DFT results

The (Be<sub>B</sub> + Be<sub>B</sub>) complex in h-boron nitride (at the measured lattice, charge +1, spin 3/2, about C1 symmetry, nucleus: B with 3 N at 1.43 to 1.45 Å, 1.43 Å from the atom with the most spin) was studied in PBEsol on HSE06 geometries, where its isotropic ¹¹B hyperfine coupling a equals -6.33 MHz, its axial ¹¹B hyperfine coupling b (A∥ = a + 2b) equals 1.20 MHz, its quadrupole coupling eQVzz/h of ¹¹B equals 3.56 MHz and its net spin on the atom (in its Voronoi cell) equals 0.010 electrons.